Simulation summary

Compound; Symmetry; Case; Theory; Work function [eV]
niobium (Nb); -; (111)-oriented slab, ~11 Å thick; rev-vdW-DF2; 4.51
Ti₃Ir₂In₃(10-10); P-62m, hexagonal; t_film = 6.3 Å; PBEsol; 4.36